Computed values

Formula & Case & Method & Remark & Initial-state ΔBE(Ga 1s) vs. the Ga mean in the defect-free film [eV] & Initial-state gallium 1s core-electron binding energy minus that of the same atom without the defect [eV] \\
\hline
amorphous InGaZnO4 of low density (5.53 g/cm³) & Ga atom (bonded to 4 O; to 5 O without the defect; 2.35 Å from the defect) at an O vacancy (charge +2; the missing O was bonded to 3 Ga and 1 Zn; nearest metals Ga at 2.1 Å, Zn at 2.3 Å, Ga at 2.4 Å, Ga at 2.4 Å and Ga at 3.1 Å) & r²SCAN & not checked against measurements; a learned potential made the glass; without the cell's charged background, about 0.2 eV higher per unit of positive charge; with the core hole its sign may differ & 0.06 & 0.52 \\